α-cristobalite SiO2(101) with 4.9 Q³ silanols/nm², Si atom (in C6H18SbSi2Zn; bonded to 3 C and Sb; one of 2 alike) of the adsorbed product of the step O-ZnCl* + Sb(SiMe3)3 → O-Zn(Sb(SiMe3)2)* + SiMe3Cl (earlier: ZnCl2 binds at O-H and loses Cl as HCl), coverage 0.61 per nm² | r²SCAN on r²SCAN+rVV10 geometries (remark: the product may have lower forms; less sure, as electrons probably drifted into a level that the hole pulls down) | Bader charge of Si (with the core hole, counting its charge) 1.26 e | adsorbate's gain of Bader electrons with the core hole (which overstates the charge transfer) 0.08
Si(100)-(2×1) slab with one NH2 at the same end of every dimer in a row and one H at the opposite end, surface Si atom (bonded to 3 Si, and to C of the adsorbate; 1.7 Å below the adsorbate-free surface's top heavy atom; one of 2 alike) beside reacted hexafluorobutadiene (turned into C4H4F6N2 (with H4N2 from the slab, on Si)), coverage 0.85 per nm² | r²SCAN on r²SCAN+rVV10 geometries (remark: other products may be lower) | Bader charge of Si (ground state) 0.52 e | Bader charge of Si (with the core hole, counting its charge) -0.74 e | range of the initial-state Si 2p3/2 shifts over the like atoms (highest less lowest) 0.08 eV
4H-SiC, F–Ti complex (F(i)–Ti(Si)), 4H polytype, charge -1, on the Si site with 4 C at 1.89 to 1.90 Å | r²SCAN | Bader charge of Si (mean over 2 atoms 3.9 Å from the defect's centre) 2.74 e | Bader charge of Si (mean over 2 atoms 4.7 Å from the defect's centre) 2.75 e
bare (10-10) β-Si3N4, Si atom (in C3H9Si; bonded to 3 C, and to N of the surface) of reacted SiMe3Cl (split into C3H9Si (on N) and Cl (on Si)), coverage 0.76 per nm² | r²SCAN on r²SCAN+rVV10 geometries (remark: other products may be lower) | Bader charge of Si (ground state) 2.84 e | Bader charge of Si (with the core hole, counting its charge) 2.06 e | adsorbate's gain of Bader electrons with the core hole (which overstates the charge transfer) 0.32